First-principles data

Crystal; Case; Functional; Remark; Lower-bound log₁₀ uptake-rate ratio, TiN(100)/SiO2, at 250 °C; Lower-bound log₁₀ uptake-rate ratio, TiN(100)/SiO2, at 400 °C; Upper limit of log10 of the uptake rate on TiN(100) over that on SiO2 at 250 °C; Upper limit of log10 of the uptake rate on TiN(100) over that on SiO2 at 400 °C
clean TiN(100) vs. a-SiO2 with 4.1 OH/nm²; "initial uptake of MoCl5 after the inhibitor methanethiol (100 Pa; a full layer wherever it stays), precursor pressure of 10 Pa"; transition-state theory on rev-vdW-DF2//r2SCAN+rVV10 (no better than guessing on published processes); "this method missed its lab check on sticking probabilities; first steps on ideal surfaces, not a film's selectivity; one patch of a glass that a learned potential made; the limits are for a further step that takes 1 s or no time; the slab has a lower form; this approach missed its lab check on selectivity; uptake on SiO2 may be too low; uptake on TiN(100) is rough"; 0.9; -2.5; 1.9; 2.1